DFT results

At the HSE06 level, Ga₄P₂AsSb (P3m1, no. 156) (ε_[11̄00] = -2%, uniaxial) shows a calculated electronic band gap of 0.23 eV.